[ωB97X-D3(BJ)] gas-phase abstraction MoHCp(CO)3 + NH2 → MoCp(CO)3 + NH3: bond length r(Mo–H) (reactant 1, reacting bond) = 1.70 Å, MBO of the reacting Mo–H bond in reactant 1 = 0.72, Hirshfeld atomic charge on molybdenum in reactant 1 = 0.30 e
[ωB97X-D3(BJ)] gas-phase protolysis MoH2Cp2 + (CH3)2NNH2 → MoH(CH3N(CH3)NH)Cp2 + H2: bond length r(Mo–H) (reactant 1, reacting bond) = 1.67 Å, MBO of the reacting Mo–H bond in reactant 1 = 0.84, Hirshfeld atomic charge on molybdenum in reactant 1 = 0.35 e, length of the reacting H–N bond in the second reactant = 1.01 Å, H-N Mayer BO (reacting bond, reactant 2) = 0.99
[ωB97X-D3(BJ)] transition state of the gas-phase ligand exchange MoH2Cp2 + TiCl4 → MoHCp2Cl + TiHCl3, along the singlet reaction coordinate: length of the breaking Mo–H bond = 2.11 Å, Mayer bond order of the breaking Mo–H bond = 0.15, length of the breaking Ti–Cl bond = 2.35 Å, Mayer bond order of the breaking Ti–Cl bond = 0.78, Mo-Cl distance (forming bond) = 2.89 Å, MBO of the forming Mo–Cl bond = 0.42
[ωB97X-D3(BJ)] product complex of the gas-phase ligand exchange MoH2(EtCp)2 + SiH2Cl2 → MoH(EtCp)2Cl + SiH3Cl, multiplicity: singlet: length of the Mo–H bond that is cleaved in the reaction = 3.72 Å, Mo-H MBO (bond broken on reaction) = 0.00, length of the Si–Cl bond that is cleaved in the reaction = 2.96 Å, Si-Cl MBO (bond broken on reaction) = 0.17, molybdenum–chlorine distance for the bond that the reaction forms = 2.47 Å, Mo-Cl MBO (bond formed on reaction) = 0.73
[ωB97X-D3(BJ)] reactant complex of the gas-phase reaction MoH2Cp2 + Si(OCH3)(OSiH3)3 → MoH(OSi(OSiH3)3)Cp2 + CH4, singlet; second reactant: a molecular model of a methoxy group; surface modeled: silica: length of the Mo–H bond that is cleaved in the reaction = 1.67 Å, Mo-H MBO (bond broken on reaction) = 0.80, length of the C–O bond that is cleaved in the reaction = 1.42 Å, C-O MBO (bond broken on reaction) = 0.86, molybdenum–oxygen distance for the bond that the reaction forms = 4.25 Å, Mo-O MBO (bond formed on reaction) = 0.00
[ωB97X-D3(BJ)] the gas-phase protolysis MoHCl3 + H2 → MoH2Cl2 + HCl: newly formed Mo–H bond distance in product 1 = 1.67 Å, Mayer bond index for the Mo-H bond formed in the first product = 0.98, Hirshfeld stockholder charge on the first product's molybdenum atom = 0.56 e, H–Cl internuclear separation for the new bond in the second-listed product = 1.28 Å, Mayer bond order (MBO) of the newly formed H–Cl bond in the second product = 0.99
[r2SCAN meta-GGA] Ru (ruthenium metal) [P6_3/mmc, No. 194], Mo_Ru-H_i pair, supercell with 96 lattice sites: Mo–H distance in the lowest-energy configuration found = 1.99 Å
[ωB97X-D3(BJ)] gas-phase abstraction MoHCp(CO)3 + O → MoCp(CO)3 + OH: bond length r(Mo–H) (reactant 1, reacting bond) = 1.70 Å, MBO of the reacting Mo–H bond in reactant 1 = 0.72, Hirshfeld atomic charge on molybdenum in reactant 1 = 0.30 e